DFT results

Formula & Theory & Remark & Thermochemical threshold energy at 0 K [eV] \\
\hline
gas-phase dissociative ionization e⁻ + MoO2EtCl → MoO2Et⁺ + Cl + 2 e⁻ & ωB97M-V//ωB97X-D3(BJ) & not checked against measurements & 12.49 \\